Calculated properties

Within HSE06 hybrid DFT, CoSrKH6 [F-43m] is found to have a calculated smallest direct gap of 4.39 eV and a calculated Eg^SOC of 4.31 eV.